monoclinic PrLiO2 [P2_1/c, no. 14], nitrogen replacing oxygen (N(O)), Wyckoff 4e, x = 0.41, y = 0.24, z = 0.98; r2SCAN with HSE06 band edges; emission FWHM at 300 K for electron capture in charge state 0 0.59 eV
Nb0.25Mn0.75B2 [P6/mmm, no. 191], substitutionally disordered alloy; r2SCAN; ⟨dNN(Nb–B)⟩ 2.40 Å; ⟨dNN(Mn–B)⟩ 2.35 Å
monoclinic ZrAc2Cs2Se6 [C2/m, no. 12], zirconium-on-actinium antisite (Zr(Ac)); r2SCAN+rVV10 with HSE06 band edges (remark: further charges may be stable); number of unpaired electrons (q = +1) 0.00; number of unpaired electrons (q = 0) 1
hexagonal Gd2CBr(10-10) slab [P6_3/mmc, no. 194], Br (out of Gd2Br) termination above 2 Gd (out of Gd2Br) and 2 C; r2SCAN; isotropic part of the surface stress tensor (positive for tension) 0.6 N/m